| formula | symmetry | system | theory | remark | result | experiment |
|---|---|---|---|---|---|---|
| ZnAl2Te4 | I-4 | - | HSE06 with spin-orbit coupling where it matters, averaged at 300 K, over all directions | - | ⟨mh*⟩ (HSE06) 0.66 m_e | - |
| monoclinic double perovskite NbO6ScSr2 | - | - | MPB, on r²SCAN with the gap of HSE06 | - | lower wavelength bound of a waveguide's anomalous-dispersion regime 635 nm | - |
| Co5Ru | Amm2 | - | r2SCAN | - | average volume per atom 11.3 Å^3/atom | - |
| Pt4S3Se | P-4m2 | - | r²SCAN+rVV10 | - | calculated band gap 0.64 eV | - |
| HgMgTe2 | R3m | - | a photodiode's simulation (drift-diffusion, with HSE06's gap and AMSET on r²SCAN's bands) | - | bandwidth (BW) as a photodiode 9.17 GHz; bandwidth-efficiency product 9.17 GHz; saturation current density J_sat 883.8 A/cm²; QE at 355 nm 100 % | - |
| MgRu4Sc3 | Im-3m | (321) surface plane | r2SCAN | - | specific surface energy 1.79 J m⁻² | - |
| Ca2O7Ta2 | C2/m | (021) surface plane | r2SCAN | - | specific surface energy 0.87 J m⁻² | - |
| MgTe | F-43m | - | r²SCAN+rVV10 | - | calculated Kane energy at the minimum direct band gap 13.40 eV; calculated absorption onset relative to the band gap 0.03 eV | - |
| Cu3TaTe2Se2 | Cmm2 | - | r²SCAN+rVV10 | - | highest principal lattice thermal conductivity (LTC) at room temperature from an r2SCAN phonon BTE calculation 5.03 W/m·K | - |
| Mg2MnF6 | P42/mnm | temperature: 300, grain: 20 | Boltzmann equation in r²SCAN+U+rVV10 | without scattering by spins | Tr(κph)/3 at room temperature from the phonon Boltzmann equation at the r2SCAN+U level 8.66 W/m·K; lattice thermal conductivity along the least conductive direction at room temperature (BTE, r2SCAN+U) 8.16 W/m·K; ratio of maximum to minimum directional lattice thermal conductivity at room temperature from the Boltzmann transport equation with r2SCAN+U 1.19; average lattice thermal conductivity at room temperature for a grain size of 20 nm (r2SCAN+U+rVV10) 4.96 W/m·K | - |
| Ru2Ge3 | P-4c2 | - | DD-RSH-CAM with spin-orbit coupling | - | calculated band gap 0.54 eV | band gap 0.34 eV (tetragonal high-temperature phase, high-temperature phase, gap derived from resistivity, resistivity vs temperature) |
| LaSiTe3 | P2_1/c | (100) surface plane | r2SCAN | - | specific surface energy 0.30 J m⁻² | - |
| SrPd6Sn4 | P-6m2 | - | r²SCAN+rVV10, with independent particles | - | film k at 365 nm 2.25; film refractive index at 365 nm 1.78 | - |
| Cu2O8Ti3 | C2/m | - | Boltzmann equation in r²SCAN+U | without scattering by spins | ratio of maximum to minimum directional lattice thermal conductivity at room temperature from the Boltzmann transport equation with r2SCAN+U 1.46; lattice thermal conductivity along the least conductive direction at room temperature (BTE, r2SCAN+U) 2.98 W/m·K; κl,avg at room temperature from r²SCAN+U 3.77 W/m·K | - |
| CdO2Rb2 | Pbcn | - | r²SCAN+rVV10 | - | calculated band gap 1.83 eV | - |
| CdSeSn | Cmme | - | r²SCAN+rVV10 | - | ωp,mid/ωp,max (principal values) 0.99; solar absorptance of a flat surface 40 %; luminous transmittance in daylight (10 nm film) 12 %; LSPR quality factor −ε′/ε″ (λ = 633 nm) 0.00; spectral reflectance at 633 nm 60 %; variation of reflectance R with polarisation at 633 nm 8 points | - |
| C4NbTi3 | R-3m | - | r²SCAN+rVV10 | - | density 5.69 g/cm³; E_hull (compound itself excluded from the hull) 13 meV per atom; energy of cohesion 7.49 eV/atom; DOS at the Fermi level 0.24 per eV per atom | - |
| Ce3Pt4 | R-3 | - | r2SCAN | - | average volume per atom 22.2 Å^3/atom | - |
| AsRh4Si3 | Pm | - | r2SCAN | - | density 8.31 g/cm³; E_hull (compound itself excluded from the hull) 22 meV per atom; energy of cohesion 5.61 eV/atom; DOS at the Fermi level 0.19 per eV per atom | - |
| Ag4O5Te | C2/c | - | r²SCAN+rVV10 | - | average volume per atom 13.4 Å^3/atom | - |
| SbTe5 | P2/m | - | r²SCAN+rVV10 | - | total magnetic moment per atom 0.00 Bohr magnetons per atom | - |
| MgS2Zn | Pmn2_1 | - | r²SCAN+rVV10 | - | highest principal lattice thermal conductivity (LTC) at room temperature from an r2SCAN phonon BTE calculation 17.45 W/m·K | - |
| Ag2BeGeSe4 | I-4 | - | r2SCAN | - | density 5.53 g/cm³; E_hull (compound itself excluded from the hull) 7 meV per atom; energy of cohesion 3.35 eV/atom | - |
| GaMg2N4Sb | Pmn2_1 | - | HSE06 | - | calculated band gap 2.70 eV | - |